Calculated properties

optB88-vdW gives cubic K<sub>3</sub>LiF<sub>4</sub> (#221) (remark: doubtful: the cell and its end members may not have kept one structure) a ΔE<sub>mix</sub> vs. Fm-3m LiF and Fm-3m KF of 167.4 meV per atom.
r2SCAN meta-GGA predicts that tetragonal KLiF<sub>2</sub> (#123) (remark: doubtful: the cell and its end members may not have kept one structure) has a ΔE<sub>mix</sub> vs. Fm-3m LiF and Fm-3m KF of 308.3 meV per atom.
r2SCAN meta-GGA gives KLi3F4 (Pm-3m) (remark: doubtful: the cell and its end members may not have kept one structure) a ΔE<sub>mix</sub> vs. Fm-3m LiF and Fm-3m KF of 337.7 meV per atom.